Relaxed structures from a DFT study of As on Si's site at the Si core of the Frank partial of vacancy type in SiC (P63mc)

They can include metastable forms and reference structures, such as a clean host or a free molecule. Learned potentials proposed many of the starting structures, and made any amorphous part.

The defect in the dipole's cell (AsC360Si359, charge +1), relaxed in r2SCAN:
720
Lattice="15.9459 -19.0004 0.0069 16.0182 19.0004 0.1043 0 0 12.3107" pbc="T T T"
Si 21.267 -10.882 0.046
C 15.937 -9.074 0.032
Si 19.472 -8.433 0.048
C 14.193 -6.489 0.048
C 21.254 -8.989 0.054
Si 24.794 -8.041 0.066
C 19.48 -6.543 0.068
Si 15.977 -5.931 0.064
Si 21.23 -5.86 0.067
C 16.024 -4.06 0.096
C 21.254 -3.992 0.088
C 10.706 -3.709 0.065
Si 17.784 -3.439 0.098
Si 12.544 -3.336 0.098
C 17.857 -1.567 0.128
Si 16.116 -0.934 0.144
Si 21.27 -0.925 0.082
C 8.989 2.868 0.118
C 19.484 3.418 0.134
Si 10.733 3.749 0.15
Si 21.254 3.958 0.126
Si 16.027 4.058 0.14
C 10.69 5.611 0.114
Si 7.121 5.75 0.067
C 21.283 5.824 0.107
C 16.011 5.932 0.116
Si 12.459 6.379 0.115
Si 17.773 6.568 0.108
C 7.13 7.66 0.066
C 12.468 8.261 0.096
C 17.77 8.461 0.089
Si 10.661 8.685 0.087
Si 15.995 9.078 0.09
C 10.661 10.576 0.07
C 12.685 -1.51 0.177
Si 10.975 -0.868 0.228
C 16.107 0.931 0.17
C 21.146 0.897 0.16
Si 19.459 1.55 0.152
Si 14.375 1.552 0.194
C 14.289 3.413 0.153
C 11.038 0.921 0.286
Si 9.219 1.026 0.395
Si 6.359 0.229 1.225
C 7.997 -3.321 1.409
Si 4.462 -2.307 1.424
C 4.498 -0.358 1.351
Si 0.806 0.327 1.439
C 16.795 -16.751 1.48
C 18.626 -14.198 1.524
C 13.243 -14.04 1.512
Si 15.042 -13.488 1.52
C 15.047 -11.57 1.546
C 9.734 -11.109 1.525
Si 13.292 -10.822 1.54
C 7.946 -8.395 1.506
Si 11.514 -8.149 1.541
C 6.165 -5.68 1.481
Si 7.97 -5.228 1.466
C 2.633 -2.903 1.453
C 25.312 0.387 1.46
C 6.354 2.287 1.482
Si 2.676 2.88 1.476
Si 20.413 -13.516 1.55
C 20.406 -11.584 1.576
Si 18.611 -10.994 1.563
C 18.6 -9.093 1.581
C 13.268 -8.931 1.556
C 23.924 -8.739 1.604
Si 16.829 -8.457 1.577
Si 22.118 -8.298 1.596
C 16.842 -6.567 1.6
C 22.12 -6.418 1.608
C 11.518 -6.267 1.557
Si 18.605 -5.937 1.609
Si 13.336 -5.833 1.59
Si 23.861 -5.702 1.603
C 18.64 -4.064 1.632
C 13.393 -3.983 1.632
C 23.861 -3.834 1.601
Si 15.175 -3.418 1.641
Si 20.384 -3.404 1.632
Si 25.549 -3.151 1.6
Si 9.815 -3.012 1.607
C 29.115 -2.921 1.585
Si 23.67 -0.545 1.553
C 30.911 -0.302 1.56
Si 27.217 0.519 1.551
C 27.382 2.509 1.59
Si 29.206 3.024 1.593
Si 8.04 3.311 1.632
Si 23.892 3.772 1.591
C 8.033 5.224 1.618
C 23.94 5.619 1.609
C 18.643 5.926 1.65
Si 25.763 5.994 1.615
Si 9.779 6.101 1.645
Si 20.421 6.491 1.639
C 9.798 7.99 1.628
Si 7.983 8.377 1.607
C 15.124 8.426 1.632
C 20.422 8.376 1.623
Si 23.998 8.714 1.616
Si 13.331 8.945 1.631
Si 18.66 9.071 1.625
C 13.319 10.85 1.612
C 18.645 10.971 1.609
Si 11.513 11.299 1.607
Si 22.204 11.409 1.606
Si 16.863 11.632 1.608
C 11.491 13.234 1.597
C 16.845 13.555 1.591
Si 13.229 14.101 1.592
Si 18.644 14.171 1.583
Si 14.989 16.761 1.57
C 15.268 -1.554 1.683
C 20.471 -1.544 1.661
Si 13.541 -0.914 1.713
Si 18.706 -0.936 1.671
C 13.559 0.928 1.745
C 18.666 0.925 1.71
Si 22.07 1.385 1.683
Si 16.936 1.562 1.709
C 11.677 3.325 1.7
C 22.128 3.267 1.655
C 16.891 3.439 1.681
Si 13.407 3.993 1.689
Si 18.639 4.051 1.673
C 13.372 5.846 1.658
Si 15.127 6.538 1.652
C 9.946 -1.179 1.796
Si 11.821 1.509 1.8
C 8.761 -0.069 2.044
C 7.282 -0.562 2.613
Si 7.181 -2.513 2.903
Si 3.576 0.306 2.925
C 14.061 -16.688 3.024
Si 15.892 -16.093 3.026
Si 8.848 -7.854 3.045
C 8.832 -5.955 3.022
Si 5.315 -4.951 3.012
C 5.347 -3.006 2.973
C 1.729 -0.324 2.967
C 3.595 2.239 3.006
Si 5.411 2.909 3.03
C 15.925 -14.17 3.055
Si 17.723 -13.553 3.067
Si 12.401 -13.288 3.056
C 17.723 -11.634 3.096
C 12.394 -11.38 3.076
Si 15.947 -10.968 3.09
Si 21.267 -10.881 3.122
Si 10.643 -10.572 3.066
C 15.937 -9.073 3.109
C 21.255 -8.988 3.128
C 10.602 -8.682 3.074
Si 14.178 -8.366 3.102
Si 19.473 -8.432 3.125
Si 24.794 -8.039 3.144
C 14.194 -6.489 3.126
C 19.482 -6.542 3.144
C 24.79 -6.156 3.141
Si 15.978 -5.93 3.142
Si 10.659 -5.574 3.096
Si 26.509 -5.29 3.146
C 10.706 -3.709 3.143
Si 22.989 -3.283 3.148
C 26.476 -3.252 3.139
Si 28.195 -2.292 3.123
C 23.133 -1.406 3.149
C 28.108 -0.264 3.096
Si 29.997 0.364 3.104
As 24.503 1.252 3.131
C 24.765 3.139 3.133
Si 26.6 3.342 3.135
C 5.389 4.875 3.082
Si 7.121 5.75 3.144
C 7.13 7.661 3.143
C 10.661 10.576 3.147
C 21.306 10.838 3.146
C 15.976 10.983 3.15
Si 14.179 11.557 3.148
Si 19.542 11.581 3.144
C 14.149 13.501 3.132
C 19.53 13.503 3.126
Si 15.937 14.19 3.127
C 15.911 16.119 3.11
Si 17.738 16.752 3.095
Si 21.232 -5.857 3.152
C 16.025 -4.06 3.174
C 21.26 -3.988 3.162
Si 17.785 -3.439 3.177
Si 12.544 -3.336 3.175
C 17.86 -1.567 3.21
Si 16.119 -0.935 3.224
Si 21.306 -0.919 3.23
Si 19.528 1.543 3.25
C 8.989 2.868 3.196
C 14.291 3.413 3.231
C 19.5 3.411 3.209
Si 10.732 3.75 3.227
Si 21.27 3.942 3.196
Si 16.03 4.057 3.218
C 26.625 5.256 3.153
C 10.69 5.611 3.191
C 21.29 5.814 3.171
C 16.011 5.931 3.194
Si 23.082 6.315 3.151
Si 12.458 6.379 3.193
Si 17.773 6.567 3.185
C 23.081 8.19 3.154
C 12.468 8.261 3.173
C 17.77 8.46 3.166
Si 10.66 8.686 3.165
Si 21.326 8.946 3.157
Si 15.995 9.078 3.167
C 12.684 -1.511 3.254
Si 10.974 -0.868 3.306
C 16.112 0.929 3.252
C 21.265 0.905 3.297
Si 14.379 1.552 3.273
C 11.037 0.92 3.364
Si 9.218 1.026 3.472
Si 6.359 0.229 4.303
C 4.497 -0.358 4.429
Si 7.97 -5.228 4.543
C 7.997 -3.321 4.487
C 2.632 -2.903 4.531
Si 4.462 -2.307 4.502
Si 0.808 0.327 4.519
C 16.797 -16.751 4.559
C 18.626 -14.198 4.602
C 13.249 -14.033 4.591
Si 15.046 -13.484 4.599
Si 20.413 -13.516 4.628
C 15.05 -11.568 4.625
C 9.738 -11.1 4.603
Si 18.612 -10.994 4.641
Si 13.293 -10.82 4.62
C 13.268 -8.93 4.635
C 7.947 -8.393 4.583
Si 11.514 -8.149 4.619
C 11.517 -6.267 4.635
C 6.165 -5.68 4.558
C 30.916 -0.303 4.642
C 25.39 0.413 4.634
Si 27.273 0.533 4.639
C 6.353 2.287 4.559
Si 2.676 2.88 4.554
Si 14.988 16.76 4.65
C 20.406 -11.584 4.653
C 18.6 -9.094 4.658
C 23.925 -8.739 4.681
Si 16.829 -8.457 4.655
Si 22.116 -8.303 4.674
C 16.842 -6.568 4.678
C 22.116 -6.432 4.686
Si 18.605 -5.938 4.687
Si 13.336 -5.833 4.667
Si 23.856 -5.703 4.688
C 18.642 -4.066 4.709
C 13.393 -3.984 4.71
C 23.839 -3.879 4.68
Si 15.175 -3.419 4.718
Si 20.388 -3.409 4.714
Si 9.815 -3.012 4.685
Si 25.48 -2.96 4.705
C 29.116 -2.925 4.661
Si 24.218 -1.09 4.68
C 27.398 2.525 4.67
Si 29.216 3.034 4.675
Si 8.039 3.311 4.709
C 22.121 3.333 4.744
Si 23.896 3.808 4.7
Si 18.646 4.049 4.747
C 8.033 5.224 4.695
C 23.948 5.645 4.686
C 13.372 5.846 4.735
C 18.646 5.924 4.724
Si 25.771 6.005 4.694
Si 9.779 6.102 4.722
Si 15.127 6.538 4.729
Si 20.424 6.488 4.71
C 9.799 7.989 4.706
Si 7.984 8.378 4.685
C 15.124 8.427 4.71
C 20.424 8.375 4.697
Si 23.999 8.717 4.693
Si 13.331 8.946 4.709
Si 18.661 9.07 4.701
C 13.319 10.852 4.689
C 18.645 10.971 4.686
Si 11.512 11.304 4.684
Si 22.204 11.409 4.683
Si 16.863 11.632 4.685
C 11.494 13.239 4.672
C 16.844 13.555 4.669
Si 13.228 14.1 4.668
Si 18.644 14.172 4.661
C 15.267 -1.555 4.761
C 20.467 -1.552 4.756
Si 13.54 -0.915 4.79
Si 18.71 -0.939 4.754
C 13.559 0.928 4.821
C 18.689 0.924 4.787
Si 16.951 1.561 4.784
C 11.677 3.325 4.778
C 16.897 3.438 4.757
Si 13.408 3.993 4.766
C 9.945 -1.179 4.874
Si 11.821 1.509 4.877
Si 22.202 1.481 4.866
C 8.76 -0.069 5.122
C 7.281 -0.562 5.69
Si 7.181 -2.513 5.981
C 1.73 -0.324 6.046
Si 3.576 0.306 6.003
C 14.061 -16.69 6.104
Si 15.891 -16.094 6.105
C 15.925 -14.17 6.134
Si 17.723 -13.554 6.145
Si 12.395 -13.295 6.134
Si 10.643 -10.57 6.145
Si 8.848 -7.854 6.123
C 8.831 -5.954 6.1
Si 5.315 -4.952 6.09
C 5.347 -3.007 6.051
Si 24.506 1.261 6.061
C 3.595 2.239 6.084
Si 5.411 2.909 6.108
C 17.723 -11.635 6.174
C 12.391 -11.383 6.154
Si 15.948 -10.968 6.169
Si 21.267 -10.883 6.2
C 15.937 -9.073 6.187
C 21.254 -8.993 6.207
C 10.602 -8.68 6.153
Si 14.178 -8.366 6.181
Si 19.472 -8.435 6.204
Si 24.799 -8.035 6.222
C 14.193 -6.489 6.204
C 19.479 -6.547 6.223
C 24.799 -6.159 6.219
Si 15.977 -5.931 6.22
Si 21.23 -5.868 6.229
Si 10.659 -5.574 6.174
Si 26.519 -5.256 6.226
C 21.248 -4.002 6.244
C 10.705 -3.71 6.22
Si 22.981 -3.317 6.229
C 26.497 -3.325 6.219
Si 28.176 -2.322 6.204
C 23.144 -1.426 6.218
C 28.113 -0.269 6.178
Si 29.995 0.359 6.187
C 24.723 3.09 6.212
Si 26.566 3.327 6.217
C 5.389 4.875 6.16
C 26.616 5.247 6.229
Si 7.122 5.75 6.222
Si 23.082 6.325 6.231
C 7.131 7.66 6.221
C 23.082 8.197 6.232
C 17.772 8.46 6.243
Si 10.662 8.687 6.242
Si 21.325 8.947 6.234
Si 15.995 9.078 6.244
C 10.664 10.574 6.224
C 21.306 10.839 6.223
C 15.976 10.983 6.227
Si 14.179 11.556 6.226
Si 19.542 11.582 6.222
C 14.148 13.5 6.21
C 19.53 13.503 6.203
Si 15.935 14.189 6.205
C 15.909 16.118 6.189
Si 17.737 16.751 6.174
C 16.025 -4.061 6.251
Si 17.785 -3.44 6.254
Si 12.543 -3.337 6.253
C 17.857 -1.568 6.287
C 12.682 -1.511 6.33
Si 16.118 -0.936 6.3
Si 21.343 -0.914 6.29
C 16.116 0.929 6.323
Si 19.536 1.545 6.331
Si 14.38 1.552 6.347
C 8.988 2.868 6.273
C 14.292 3.413 6.307
C 19.499 3.415 6.288
Si 10.732 3.75 6.304
Si 21.26 3.97 6.28
Si 16.032 4.057 6.293
C 10.69 5.611 6.269
C 21.286 5.834 6.253
C 16.013 5.931 6.269
Si 12.459 6.379 6.27
Si 17.775 6.567 6.261
C 12.469 8.26 6.251
Si 10.973 -0.868 6.383
C 11.036 0.92 6.44
C 21.275 0.912 6.381
Si 9.217 1.026 6.549
Si 6.359 0.229 7.381
C 4.498 -0.358 7.508
C 16.795 -16.752 7.637
C 6.165 -5.68 7.636
Si 7.97 -5.228 7.621
C 7.997 -3.321 7.564
C 2.632 -2.904 7.609
Si 4.462 -2.308 7.58
Si 0.806 0.325 7.598
C 25.291 0.442 7.61
C 6.353 2.287 7.637
Si 2.675 2.879 7.632
C 18.626 -14.198 7.681
C 13.243 -14.039 7.668
Si 15.042 -13.487 7.677
Si 20.413 -13.516 7.706
C 15.048 -11.57 7.702
C 20.406 -11.585 7.731
C 9.736 -11.103 7.68
Si 18.611 -10.996 7.719
Si 13.291 -10.823 7.697
C 18.599 -9.096 7.736
C 13.267 -8.932 7.713
Si 16.829 -8.458 7.733
C 7.946 -8.393 7.662
Si 11.514 -8.149 7.698
C 11.517 -6.268 7.713
Si 13.335 -5.833 7.745
C 29.116 -2.93 7.743
Si 24.218 -1.1 7.732
C 30.914 -0.305 7.722
Si 27.214 0.528 7.691
C 27.382 2.516 7.745
C 16.843 13.555 7.747
Si 13.223 14.094 7.749
Si 18.643 14.171 7.739
Si 14.984 16.758 7.728
C 23.927 -8.741 7.759
Si 22.118 -8.306 7.751
C 16.841 -6.569 7.756
C 22.117 -6.437 7.763
Si 18.604 -5.939 7.764
Si 23.861 -5.71 7.761
C 18.639 -4.067 7.787
C 13.392 -3.984 7.787
C 23.841 -3.891 7.763
Si 15.173 -3.419 7.795
Si 20.385 -3.408 7.787
Si 9.815 -3.012 7.763
Si 25.491 -2.969 7.76
C 15.262 -1.555 7.835
C 20.474 -1.549 7.814
Si 18.714 -0.939 7.824
Si 29.203 3.027 7.75
Si 8.04 3.311 7.787
C 22.1 3.348 7.827
C 16.894 3.439 7.834
Si 23.886 3.795 7.758
Si 13.407 3.993 7.842
Si 18.642 4.052 7.824
C 8.033 5.224 7.773
C 23.941 5.639 7.761
C 13.373 5.846 7.812
C 18.644 5.927 7.802
Si 25.763 6 7.77
Si 9.779 6.102 7.8
Si 15.127 6.538 7.806
Si 20.421 6.498 7.791
C 9.8 7.989 7.784
Si 7.985 8.378 7.762
C 15.125 8.425 7.787
C 20.422 8.381 7.776
Si 23.998 8.718 7.772
Si 13.333 8.945 7.786
Si 18.66 9.072 7.779
C 13.321 10.848 7.767
C 18.644 10.972 7.764
Si 11.514 11.304 7.762
Si 22.204 11.409 7.761
Si 16.862 11.632 7.763
C 11.497 13.223 7.754
Si 13.537 -0.914 7.866
C 13.556 0.928 7.894
C 18.682 0.925 7.86
Si 16.945 1.562 7.858
C 11.677 3.325 7.854
C 9.945 -1.179 7.952
Si 11.819 1.509 7.953
Si 22.164 1.501 7.969
C 8.76 -0.069 8.2
C 7.282 -0.562 8.768
C 5.347 -3.007 9.129
Si 7.181 -2.513 9.059
C 1.73 -0.325 9.124
Si 3.575 0.305 9.081
Si 24.476 1.265 9.074
C 14.053 -16.692 9.179
Si 15.886 -16.096 9.182
C 15.922 -14.172 9.211
Si 17.721 -13.555 9.223
Si 12.389 -13.3 9.21
C 12.388 -11.388 9.232
Si 15.946 -10.97 9.246
Si 10.641 -10.573 9.223
C 10.601 -8.682 9.231
Si 8.848 -7.854 9.201
C 8.831 -5.955 9.178
Si 5.315 -4.952 9.168
C 28.075 -0.27 9.244
C 3.595 2.238 9.162
Si 5.411 2.909 9.185
C 5.389 4.874 9.238
C 17.722 -11.636 9.252
Si 21.267 -10.884 9.278
C 15.937 -9.075 9.265
C 21.254 -8.994 9.285
Si 14.178 -8.368 9.258
Si 19.472 -8.435 9.281
Si 24.799 -8.037 9.299
C 14.192 -6.49 9.282
C 19.478 -6.547 9.3
C 24.8 -6.163 9.3
Si 15.976 -5.932 9.297
Si 21.23 -5.869 9.302
Si 10.659 -5.574 9.252
Si 26.517 -5.256 9.294
C 16.022 -4.062 9.329
C 21.247 -4.004 9.318
C 10.705 -3.709 9.298
Si 17.782 -3.441 9.329
Si 12.543 -3.336 9.331
Si 22.978 -3.315 9.296
C 26.492 -3.326 9.297
Si 28.166 -2.322 9.277
C 23.136 -1.419 9.282
Si 29.978 0.359 9.258
C 24.705 3.083 9.28
Si 26.553 3.318 9.29
C 26.609 5.239 9.305
C 10.691 5.611 9.346
Si 7.122 5.75 9.3
C 21.281 5.84 9.334
C 16.011 5.932 9.347
Si 23.08 6.319 9.308
Si 12.459 6.379 9.347
Si 17.773 6.569 9.339
C 7.131 7.66 9.298
C 23.081 8.193 9.31
C 12.47 8.26 9.328
C 17.771 8.461 9.321
Si 10.663 8.686 9.32
Si 21.325 8.946 9.314
Si 15.995 9.078 9.322
C 10.665 10.573 9.303
C 21.306 10.838 9.302
C 15.976 10.983 9.306
Si 14.179 11.556 9.303
Si 19.542 11.581 9.3
C 14.148 13.5 9.291
C 19.53 13.503 9.281
Si 15.935 14.189 9.284
C 15.909 16.117 9.268
Si 17.737 16.751 9.251
C 17.849 -1.569 9.354
C 12.684 -1.51 9.409
Si 16.112 -0.935 9.372
Si 21.332 -0.917 9.352
C 16.101 0.93 9.393
Si 19.51 1.548 9.409
Si 14.372 1.552 9.421
C 8.989 2.868 9.351
C 14.289 3.413 9.384
C 19.489 3.418 9.368
Si 10.732 3.75 9.382
Si 21.248 3.98 9.358
Si 16.028 4.058 9.37
Si 10.974 -0.868 9.461
C 11.037 0.921 9.518
C 21.242 0.908 9.46
Si 9.218 1.026 9.627
Si 6.359 0.229 10.458
C 7.997 -3.321 10.642
C 4.498 -0.358 10.585
C 16.794 -16.752 10.714
C 13.24 -14.041 10.745
C 7.946 -8.395 10.74
C 6.165 -5.68 10.714
Si 7.97 -5.228 10.699
C 2.633 -2.904 10.687
Si 4.462 -2.308 10.657
Si 0.803 0.326 10.673
C 25.259 0.453 10.674
C 6.354 2.287 10.715
Si 2.675 2.879 10.709
C 18.626 -14.199 10.758
Si 15.039 -13.489 10.754
Si 20.413 -13.516 10.783
C 15.046 -11.571 10.78
C 20.406 -11.584 10.809
C 9.734 -11.109 10.758
Si 18.611 -10.995 10.797
Si 13.289 -10.825 10.775
C 18.6 -9.095 10.814
C 13.267 -8.933 10.79
C 23.925 -8.74 10.837
Si 16.829 -8.458 10.81
Si 22.116 -8.304 10.828
Si 11.514 -8.15 10.775
C 16.84 -6.57 10.833
C 22.115 -6.434 10.841
C 11.517 -6.268 10.791
Si 18.603 -5.941 10.841
Si 13.336 -5.833 10.823
Si 23.856 -5.706 10.831
C 23.837 -3.885 10.839
Si 9.815 -3.012 10.84
Si 25.472 -2.955 10.814
C 29.112 -2.924 10.822
Si 24.196 -1.085 10.795
C 30.906 -0.304 10.795
Si 27.195 0.53 10.765
C 27.376 2.512 10.821
Si 29.199 3.025 10.825
Si 23.879 3.78 10.831
C 23.939 5.627 10.841
Si 25.759 5.993 10.848
Si 7.984 8.377 10.839
C 13.319 10.851 10.846
C 18.644 10.971 10.842
Si 11.512 11.303 10.84
Si 22.204 11.408 10.839
Si 16.863 11.632 10.841
C 11.494 13.238 10.834
C 16.844 13.555 10.825
Si 13.226 14.101 10.827
Si 18.644 14.171 10.816
Si 14.984 16.76 10.804
C 18.636 -4.07 10.865
C 13.392 -3.984 10.865
Si 15.174 -3.418 10.873
Si 20.38 -3.415 10.858
C 15.266 -1.554 10.914
C 20.444 -1.562 10.866
Si 13.54 -0.914 10.945
Si 18.691 -0.938 10.891
C 18.641 0.923 10.923
Si 16.921 1.563 10.929
Si 8.04 3.311 10.865
C 11.677 3.325 10.933
C 22.092 3.344 10.897
C 16.887 3.44 10.912
Si 13.407 3.993 10.92
Si 18.635 4.055 10.903
C 8.033 5.224 10.851
C 13.372 5.846 10.891
C 18.642 5.929 10.882
Si 9.779 6.101 10.877
Si 15.127 6.538 10.884
Si 20.42 6.494 10.874
C 9.799 7.989 10.861
C 15.124 8.427 10.865
C 20.422 8.379 10.857
Si 23.998 8.714 10.85
Si 13.331 8.945 10.863
Si 18.66 9.071 10.858
C 9.946 -1.179 11.03
C 13.558 0.929 10.975
Si 11.82 1.509 11.032
Si 22.118 1.495 11.03
C 8.761 -0.069 11.277
C 7.283 -0.562 11.846
Si 7.182 -2.513 12.136
Si 5.315 -4.952 12.245
C 5.348 -3.007 12.206
C 1.729 -0.324 12.199
Si 3.576 0.306 12.157
Si 24.461 1.258 12.158
C 3.595 2.238 12.239
C 14.055 -16.691 12.255
Si 15.888 -16.095 12.258
C 15.923 -14.172 12.288
Si 17.721 -13.554 12.3
Si 12.389 -13.302 12.288
C 17.722 -11.635 12.329
C 12.387 -11.389 12.31
Si 15.946 -10.97 12.323
Si 10.64 -10.575 12.3
C 10.601 -8.684 12.308
Si 14.178 -8.367 12.335
Si 8.848 -7.855 12.278
C 8.832 -5.955 12.256
Si 10.659 -5.574 12.329
C 23.1 -1.421 12.334
C 28.076 -0.266 12.322
Si 29.983 0.363 12.334
Si 5.411 2.909 12.263
C 5.389 4.875 12.315
C 15.91 16.118 12.343
Si 17.738 16.751 12.328
C 24.79 -6.159 12.378
Si 26.508 -5.291 12.372
Si 22.981 -3.29 12.366
C 26.474 -3.257 12.371
Si 28.186 -2.292 12.355
C 24.71 3.068 12.362
Si 26.557 3.311 12.367
C 26.608 5.233 12.384
Si 23.08 6.311 12.386
C 23.081 8.188 12.388
Si 21.326 8.945 12.392
C 21.306 10.837 12.38
C 15.976 10.983 12.383
Si 14.179 11.557 12.381
Si 19.542 11.581 12.378
C 14.149 13.501 12.367
C 19.531 13.502 12.359
Si 15.937 14.189 12.361
